Computed values

When Pb2 Sn1 Ta9 in C2/m is calculated with HSE06, the N(E) within ~0.4 eV of E_F is 0.501 states/eV per atom.
When Zr3Sc3Ru2Au4 in I4/mmm is calculated with PBEsol, the N(E) within ~0.4 eV of E_F is 0.791 states/eV per atom, the Voigt–Reuss–Hill shear modulus is 44.72 GPa, the polycrystalline Young's modulus (Hill) is 121.8 GPa, the elastic stiffness coefficient c11 is 203.8 GPa, the elastic stiffness coefficient c12 is 109.8 GPa and the elastic stiffness coefficient c13 is 126.2 GPa.
We ran SG4 on Mo1 Nb3 W1 in Cmcm and found that its N(E) within ~0.4 eV of E_F is 0.859 states/eV per atom and its energy relative to the composition-weighted average of Nb3Mo2 and Nb3W2 in their I4/mmm forms is 1.277 meV atom⁻¹.
When As2 C1 In3 Zr6 in Cm is calculated with r2SCAN, the N(E) within ~0.4 eV of E_F is 0.463 states/eV per atom, the maximum phonon frequency at Γ (simulation cell) is 500.7 cm-1 and the energy relative to the composition-weighted average of Zr2InAs and Zr2InC in their R3m forms is 43.43 meV atom⁻¹.